DFT results

According to r²SCAN+rVV10 with HSE06 band edges, an orthorhombic RuAs2(001)/rhombohedral MoS2(0001) stack has a VBO (RuAs2 − MoS2) of 0.0271 eV and a CBO (RuAs2 − MoS2) of -0.386 eV.
At the r²SCAN+rVV10 with HSE06 band edges level, Fm-3m Na2S(111) on Fm-3m Na2Se(111) shows a VBO (Na2S − Na2Se) of -0.520 eV and a CBO (Na2S − Na2Se) of 0.118 eV.
At the r²SCAN+rVV10 with HSE06 band edges level, P63/m Ba4Ta2O9(10-12) on P42/mnm MgF2(110) shows a VBO (Ba4Ta2O9 − MgF2) of 4.50 eV and a CBO (Ba4Ta2O9 − MgF2) of 0.467 eV.
At the r²SCAN+rVV10 with HSE06 band edges level, a rock-salt MgO(100)/cubic ScPtSb(100) stack shows a VBO (MgO − ScPtSb) of -3.29 eV and a CBO (MgO − ScPtSb) of 2.62 eV.
At the r²SCAN+rVV10 with HSE06 band edges level, a rhombohedral BaSnF6(01-12)/cubic InP(110) stack shows a VBO (BaSnF6 − InP) of -5.57 eV and a CBO (BaSnF6 − InP) of 0.802 eV.
According to r²SCAN+rVV10 with HSE06 band edges, a cubic Cu3TaS4(110)/cubic CdTe(110) stack has a VBO (Cu3TaS4 − CdTe) of -0.328 eV and a CBO (Cu3TaS4 − CdTe) of 1.23 eV.
According to r²SCAN+rVV10 with HSE06 band edges, a cubic RbMnF3(100)/zinc-blende AlSb(100) stack has a VBO (RbMnF3 − AlSb) of -3.07 eV and a CBO (RbMnF3 − AlSb) of 0.863 eV.
According to r²SCAN+rVV10 with HSE06 band edges, a loellingite FeAs2(010)/cubic GaAs(110) stack has a VBO (FeAs2 − GaAs) of -0.241 eV and a CBO (FeAs2 − GaAs) of -0.223 eV.
At the r²SCAN+rVV10 with HSE06 band edges level, Cc Cu2SiS3(010) on P63/mmc MoTe2(0001) shows a VBO (Cu2SiS3 − MoTe2) of -0.938 eV and a CBO (Cu2SiS3 − MoTe2) of 0.360 eV.
According to r²SCAN+rVV10 with HSE06 band edges, a monoclinic TiS3(001)/tetragonal LaCuOSe(102) stack has a VBO (TiS3 − LaCuOSe) of -0.305 eV and a CBO (TiS3 − LaCuOSe) of -1.84 eV.
At the r²SCAN+rVV10 with HSE06 band edges level, a tetragonal Cu2ZnGeS4(001)/ferroelectric orthorhombic HfO2(100) stack shows a VBO (Cu2ZnGeS4 − HfO2) of 3.51 eV and a CBO (Cu2ZnGeS4 − HfO2) of -0.874 eV.
At the r²SCAN+rVV10 with HSE06 band edges level, a cubic PbTe(100)/cubic Si(110) stack, fit 3 shows a VBO (PbTe − Si) of 0.0491 eV and a CBO (PbTe − Si) of -0.681 eV.
At the r²SCAN+rVV10 with HSE06 band edges level, a tetragonal BiOBr(001)/hexagonal PrBr3(10-11) stack (remark: 4f levels left out) shows a VBO (BiOBr − PrBr3) of -0.532 eV and a CBO (BiOBr − PrBr3) of -2.05 eV.
According to r²SCAN+rVV10 with HSE06 band edges, a rhombohedral NaInS2(10-14)/sulvanite-type Cu3VSe4(100) stack has a VBO (NaInS2 − Cu3VSe4) of -0.646 eV.
According to r²SCAN+rVV10 with HSE06 band edges, a cubic GaN(110)/orthorhombic Ag2SO4(011) stack has a VBO (GaN − Ag2SO4) of 1.04 eV and a CBO (GaN − Ag2SO4) of 0.878 eV.
At the r²SCAN+rVV10 with HSE06 band edges level, a rhombohedral RbNdSe2(10-14)/tetragonal BaTiO3(100) stack, fit 2 (remark: 4f levels left out) shows a VBO (RbNdSe2 − BaTiO3) of 2.29 eV and a CBO (RbNdSe2 − BaTiO3) of 1.51 eV.